We ran DFT (r2SCAN) on interstitial H near SiO<sub>2</sub> on the (0001)/(000-1) faces of 4H-SiC, model 3 (0.1 Å into the amorphous SiO2 from interface 2, the C face, (000-1), of 4H-SiC against SiO2, bonded to 1 C at charge +1, bonded to 1 Si at charge -1) (remark: one site in one model; shallow levels aren't counted; its depth differs with its charge) and found that its stable charge state q at E<sub>F</sub> = E<sub>V</sub> (4H-SiC) is 1 e and its most stable charge state when E<sub>F</sub> lies at the CBM of 4H-SiC is -1 e. When ordered Sb-for-P substitution (1 per 8 P sites) in indium monophosphide (InP) in F-43m, #216 (F-43m In<sub>8</sub>P<sub>7</sub>Sb cell, zero net charge, (111)[11-2] shear deformation with all other strains free to relax) is calculated with DFT (r2SCAN), the change in volume when sheared to 1.4% strain is 0.0 %, the change in volume when sheared to 3.5% strain is 0.0 %, the change in volume when sheared to 7% strain is -0.1 %, the change in volume when sheared to 10.5% strain is -0.3 %, the change in volume when sheared to 14% strain is -0.6 % and the change in volume when sheared to 17.5% strain is -1.0 %. When the (Zn<sub>Si</sub>–O<sub>i</sub>) defect complex in diamond cubic elemental silicon (net spin moment: 0 μB for charge 0, 1 μB for charge -1, metastable defect configuration for charge 0) is calculated with hybrid DFT (HSE06) (remark: such values missed their lab check), the structural relaxation energy of the q = 0 state from the atomic positions of the q = -1 state is 0.32 eV, the Huang–Rhys S of the final charge state 0 after a vertical transition at the geometry of charge state -1 is 25, the effective vibrational energy ħΩ of the charge 0 state along the 0/-1 configuration coordinate is 13 meV, the structural relaxation energy of the q = -1 state from the atomic positions of the q = 0 state is 0.36 eV, the Huang–Rhys S of the final charge state -1 after a vertical transition at the geometry of charge state 0 is 23 and the effective vibrational energy ħΩ of the charge -1 state along the 0/-1 configuration coordinate is 15 meV. We ran r2SCAN+rVV10 on the reaction Al-O + H2 → Al-H + H-O of one molecule with one Al-O bond in vitreous Al<sub>2</sub>SiO<sub>5</sub> (at one 1.7 Å bond selected for low transition-state and product energies, attacked Al coordinated by 4 O, leaving O by 2 Al, Al–O–Al angle 126°) (remark: this method missed its lab check on reaction energies; a learned potential made the glass; the search is unsure in glasses with a metal; the attacked bond doesn't fully break) and found that its Δ<sub>r</sub>G at 25 °C and gas partial pressures of 1 bar each is 0.78 eV, its Δ<sub>r</sub>G at 400 °C and gas partial pressures of 1 bar each is 1.26 eV and its Δ<sub>r</sub>G at 900 °C and gas partial pressures of 1 bar each is 1.91 eV. We ran DFT (r2SCAN) on C migration along the hcp Ru (11-22)[1-100] symmetric tilt GB (remark: this method missed its lab check) and found that its migration activation energy E<sub>m</sub> of the C interstitial along [1-100] is 1.84 eV and its migration activation energy E<sub>m</sub> of the C interstitial along [11-2-3] is 1.56 eV. We ran RPBE//rev-vdW-DF2 on the reaction CuCl* → Cu* + Cl* on Al/Cu-terminated η2-CuAl(001) (axes b < c < a) (remark: this method puts whole depositions too far uphill) and found that its energy change of the surface reaction, each species adsorbed on its own is 0.17 eV. We ran hybrid DFT (HSE06) on La on Zr's site next to Ti on Zr's site in monoclinic ZrO2 in P21/c (charge -2, spin 1/2, about C1 symmetry, nucleus: Ti with 7 O at 1.92 to 2.66 Å, part of the defect and with the most spin) (remark: transition-metal guests' couplings missed their lab check; much of the isotropic part may be the PAW potential's error; the orbital term is left out, and may be large) and found that its ⁴⁷Ti principal hyperfine coupling constant (smallest in magnitude) is 13.0 MHz, its ⁴⁷Ti hyperfine matrix eigenvalue with the second-largest absolute value is 46.9 MHz, its principal value of A(⁴⁷Ti) with the largest magnitude is 74.8 MHz and its core-polarization contribution to the ⁴⁷Ti isotropic hyperfine coupling is 61.0 MHz. We ran DFT (r2SCAN) on an O atom (bonded to 2 In and 1 Ga; 3.67 Å from the defect) at interstitial H (charge -1; as a hydroxyl; nearest metals Ga at 2.4 Å, In at 2.7 Å, In at 2.8 Å, Ga at 3.0 Å and Ga at 3.1 Å) in a-InGaO (In:Ga = 1:1) (remark: not checked against measurements; a learned potential made the glass; it may ionize in a larger cell; metals trap two of the electrons, and in HSE06 such forms are almost never as stable as charge +1; without the cell's charged background, about 0.2 eV higher per unit of positive charge; with the core hole its sign may differ) and found that its initial-state chemical shift of the O 1s binding energy from its mean in the defect-free film is -0.05 eV and its initial-state oxygen 1s core-electron binding energy minus that of the same atom without the defect is 0.23 eV.